[HSE06] Al8CuLi7O16 (space group #166): formation energy = -2.7 eV per atom
[PBEsol] SnIn4Hf2(211) slab (space group #127): E_surf = 1.2 J m-2
[r2SCAN] CuLa4Li3O4Te4 (space group #111): B0 = 60 GPa
[DD-r²SCANH with spin-orbit coupling] GeOsS (space group #31): DD-r2SCANH minimum direct gap minus fundamental gap = 0.22 eV
[r2SCAN] Tl2Si3O7 (space group #113): crystal density = 5.60 g/cc, energy relative to competing phases = 82 meV/atom, cohesive energy = 5.58 eV per atom
[the study of a defect (r²SCAN+rVV10, against HSE06's band edges)] TeSe2 (space group #5), H interstitial: defect formation energy at mid-gap under the most favorable growth conditions = 1.55 eV
[HSE06] NbSeS2 (space group #2): calculated smallest valence-to-conduction band separation at the same k-point = 0.85 eV, calculated energy gap including spin-orbit interaction = 0.58 eV
[r2SCAN] In2O3(10-11) slab (space group #148) (remark: may be polar): E_surf = 1.4 J m-2
[derived from HSE06, and from the study of a defect (r²SCAN+rVV10, against HSE06's band edges, with one trapped carrier's self-interaction removed)] Cs2Sb2TeS3 (space group P-1), Sn on Sb's site: impurity acceptor level depth, measured from the closest band edge = 0.96 eV
[r²SCAN+U, scaled to measurement] Cu2Mg2PH4Cl7 (space group Pc), ion: Mn2+: photoluminescence (PL) emission energy of divalent manganese from r2SCAN with a Hubbard U correction = 2.25 eV
[G0W0 with spin-orbit coupling] Hf2ThS6 (space group #162): calculated electronic band gap = 3.0 eV
[r2SCAN] CaGaSiN3 (space group Cc): formation energy = -1.2 eV per atom
[r2SCAN] Fe6Ge2P (space group P-62m): calculated electronic band gap = 0.0 eV
[r²SCAN+rVV10] AgK3Se (space group #62): B0 = 10 GPa
[r2SCAN] Co2FeB3 (space group #62) (remark: the magnetic order is undecided): largest local moment = 1.56 Bohr magnetons, μ0M = 0.31 T, abs(P(EF)) = 47 %, energy advantage of parallel spin alignment over the best alternative arrangement = 2 meV per magnetic atom
[r2SCAN] RuRhIn2Ni4O12 (space group #146): crystal density = 6.82 g/cc, energy relative to competing phases = 77 meV/atom, cohesive energy = 4.69 eV per atom, total density of states (TDOS) at EF = 0.19 per eV per atom
[HSE06] YLuLi2Te4 (space group #10): calculated smallest valence-to-conduction band separation at the same k-point = 1.08 eV, calculated energy gap including spin-orbit interaction = 0.76 eV
[HSE06 with spin-orbit coupling] Sc2TeI4 (space group #229): minimum direct gap minus fundamental gap from HSE06 with spin-orbit coupling = 0.00 eV, HSE06 band gap reduction due to spin-orbit coupling = 0.29 eV
[r²SCAN+rVV10] Mg2SnSiP4 (space group I-4): crystal elongation from the Wulff construction = 1.02, flatness of the Wulff construction = 1, Wulff area fraction of the main facet family = 41 %, area-weighted mean surface energy from the Wulff construction = 1.01 J m-2, formation energy of a 5 nm nanoparticle = -0.275 eV per atom, particle sphericity from the Wulff construction = 0.95
[HSE06+D3] PtSeO3 (space group #11): formation energy = -0.5 eV per atom
[r2SCAN] Ga5ZnZr2 (space group #119): net magnetic moment μ = 0.0 μB/atom
[r²SCAN+rVV10] Sn7CsSe8S6 (space group #147): shear modulus = 8 GPa, modulus of elasticity = 21 GPa
[r²SCAN+rVV10] ordered SrGa0.5Al0.5 (space group #160): mean E_vac for a set of vacancies = 1.84 eV
[r2SCAN] BiTa2Ti(001) slab (space group #129): ΔE_ads of undissociated H2O at the r²SCAN level = -0.11 eV
[r2SCAN] MgAlB6 (space group Cmce): formation energy = 0.0 eV per atom
[r2SCAN] Co6Zr20As21 (space group #164): cell volume per atom = 19 Å3/atom
[r2SCAN] Sn7Hg2Au4Pt2Co6Nb7 (space group #38): crystal density = 11.38 g/cc, energy relative to competing phases = 75 meV/atom, cohesive energy = 4.58 eV per atom, total density of states (TDOS) at EF = 0.17 per eV per atom
[r²SCAN+rVV10] HfSb5Se12 (space group #2): formation energy = -0.4 eV per atom
[r²SCAN+rVV10] ZnSeCl (space group P-1): cell volume per atom = 24 Å3/atom
[r2SCAN] RuLaSi (space group #129): shear modulus = 41 GPa, modulus of elasticity = 103 GPa
[HSE06] GdY2Sc3O12 (space group #8): calculated smallest valence-to-conduction band separation at the same k-point = 5.54 eV
[r2SCAN] PtNb(001) slab (space group #59): E_surf = 2.2 J m-2